Calculated properties

r2SCAN+rVV10 gives the point defect In_W (site 1 of 4) in ordered WS₀.₂₅Se₁.₇₅ in P3m1, trigonal (1 out of 12) (remark: doubtful: the moment doesn't fit the electron count, so bands are partly filled on this k-mesh) a calculated gap between filled and empty levels of 0.000 eV.
PBE+D3(BJ) gives TbLaTe₆ in Amm2, orthorhombic (remark: not the ground state) a density of states within about 0.2 eV of the Fermi level of 0.643 states/eV per atom, a spin polarisation near the Fermi level of -59.96 % and a largest spin moment on one atom of 5.855 μB.
DFT-PBEsol gives the (11-20) surface of PdNiIn3 in P3m1 (4.4 Å film) (remark: doubtful) a density of states within about 0.2 eV of the Fermi level of 0.689 states/eV per atom.
PET-OMat-S (machine-learned potential) predicts that Lu₂FeNi₃B₄C₂ in C222, orthorhombic has a transverse speed of sound in a polycrystal of 2.727 km/s and an elastic Debye temperature of 416.1 K.
DFT (LDA) predicts that the point defect Vac_Cd (q = 0) (site 5 of 6) in Cd₃SSe₂ in Cm, monoclinic (24-atom simulation cell, with respect to the elemental phases) (remark: doubtful: it includes the strain energy of another functional's geometry) has a defect formation energy of 3.38 eV.
DFT-PBE predicts that alpha-zirconium monosilicide(001) (d_slab = 10.6 Å) has a work function of 3.87 eV.
r2SCAN+D3(BJ) predicts that a 2D form of GeSSe in P3m1, trigonal (layer count 1) has a cleavage energy of 0.32 J/m².
B3LYP predicts that ScBiGa₂O₆ in R3, rhombohedral has a calculated band gap of 4.68 eV.
hybrid DFT (HSE06) predicts that the (10-11) surface of TiO2 in P3221 (7.8 Å film) has an electron affinity of 3.90 eV. Measurements on TiO2 (phase not stated) find an electron affinity of 4.1 eV (from conduction band minimum versus vacuum).
DFT-PBEsol gives TaWN₂(100) in Imm2, orthorhombic (d_slab = 4.4 Å) a density of states within about 0.2 eV of the Fermi level of 0.890 states/eV per atom.
vdW-DF2 gives the point defect Bi_Sn in ordered Sn₀.₅Ge₀.₅O₂ in P4̄2₁m, tetragonal (1 out of 4) (remark: doubtful: it includes the strain energy of another functional's geometry) a substitution energy of 2.33 eV.
DFT (r2SCAN) predicts that iron diarsenide(100) in Pnnm, orthorhombic (d_slab = 5.2 Å) has a surface energy of 1.40 J/m².